Computed values

crystal; space group; functional; result
Zn2SrO3; Immm; r2SCAN meta-GGA; "unsigned quadrupole coupling constant (QCC) of Zn 8.20 MHz; Zn NQR frequency ν_NQR (highest line) 2.30 MHz"
Zn2Pd3Sc; Cmmm; r2SCAN meta-GGA; "unsigned quadrupole coupling constant (QCC) of Zn 4.07 MHz; Zn NQR frequency ν_NQR (highest line) 1.12 MHz"
CaLiCs2Br5; Cmc2_1; r²SCAN+rVV10; "unsigned quadrupole coupling constant (QCC) of Ca 1.54 MHz; Ca NQR frequency ν_NQR (highest line) 0.295 MHz"
NiNb2Te5; Cmcm; r²SCAN+rVV10; "unsigned quadrupole coupling constant (QCC) of Nb 34.3 MHz; Nb NQR frequency ν_NQR (highest line) 5.67 MHz"
BiLiBO3; P-1; r2SCAN meta-GGA; "unsigned quadrupole coupling constant (QCC) of Bi 1252 MHz; Bi NQR frequency ν_NQR (highest line) 207 MHz; EFG Vzz (B) 3.01 ×10²¹ V/m²; EFG asymmetry parameter η at the B site 0.08; unsigned quadrupole coupling constant (QCC) of B 2.95 MHz; B NQR frequency ν_NQR (highest line) 1.48 MHz"
PaCs2I2Br4; C2/m; r²SCAN+rVV10; "unsigned quadrupole coupling constant (QCC) of I 208 MHz; I NQR frequency ν_NQR (highest line) 60.4 MHz; EFG Vzz (Br) 6.58 ×10²¹ V/m²; EFG asymmetry parameter η at the Br site 0.50; unsigned quadrupole coupling constant (QCC) of Br 49.1 MHz; Br NQR frequency ν_NQR (highest line) 25.6 MHz"
ZnAu2Cu2; C2/m; r2SCAN meta-GGA; "unsigned quadrupole coupling constant (QCC) of Zn 8.26 MHz; Zn NQR frequency ν_NQR (highest line) 2.47 MHz"
C13H9ClN2O2S; P-1; r²SCAN+rVV10; "unsigned quadrupole coupling constant (QCC) of Cl 68.5 MHz; Cl NQR frequency ν_NQR (highest line) 34.3 MHz"
Bi2AlHf4; I4/mcm; r2SCAN meta-GGA; "unsigned quadrupole coupling constant (QCC) of Al 4.78 MHz; Al NQR frequency ν_NQR (highest line) 1.43 MHz; EFG Vzz (Bi) 14.7 ×10²¹ V/m²; EFG asymmetry parameter η at the Bi site 0.78; unsigned quadrupole coupling constant (QCC) of Bi 150 MHz; Bi NQR frequency ν_NQR (highest line) 23.7 MHz"
ScCoSi3; Cmmm; r2SCAN meta-GGA; "unsigned quadrupole coupling constant (QCC) of Co 36.3 MHz; Co NQR frequency ν_NQR (highest line) 7.77 MHz"
Cs2NaC2O6; R-3m; r2SCAN meta-GGA; "unsigned quadrupole coupling constant (QCC) of O 6.05 MHz; O NQR frequency ν_NQR (highest line) 1.77 MHz"
CrPO4·H2O; C2/c; r²SCAN+U; "unsigned quadrupole coupling constant (QCC) of H 0.139 MHz; H NQR frequency ν_NQR (highest line) 0.106 MHz; EFG Vzz (P) -1.63 ×10²¹ V/m²; EFG asymmetry parameter η at the P site 0.68"
RuTiAs; Pnma; r2SCAN meta-GGA; "unsigned quadrupole coupling constant (QCC) of Ru 34.9 MHz; Ru NQR frequency ν_NQR (highest line) 10.4 MHz; EFG Vzz (As) 2.27 ×10²¹ V/m²; EFG asymmetry parameter η at the As site 0.47; unsigned quadrupole coupling constant (QCC) of As 17.0 MHz; As NQR frequency ν_NQR (highest line) 8.83 MHz"
Co2HfSiB; I4mm; r2SCAN meta-GGA; "unsigned quadrupole coupling constant (QCC) of Co 9.29 MHz; Co NQR frequency ν_NQR (highest line) 1.93 MHz; EFG Vzz (Si) 0.58 ×10²¹ V/m²; EFG asymmetry parameter η at the Si site 0.00; EFG Vzz (B) 0.31 ×10²¹ V/m²; EFG asymmetry parameter η at the B site 0.00"
Ga4Zn3MgCa2; P-4m2; r2SCAN meta-GGA; "unsigned quadrupole coupling constant (QCC) of Mg 3.10 MHz; Mg NQR frequency ν_NQR (highest line) 0.930 MHz"
YTeO3Br; Pnma; r2SCAN meta-GGA; "unsigned quadrupole coupling constant (QCC) of Br 58.9 MHz; Br NQR frequency ν_NQR (highest line) 29.5 MHz"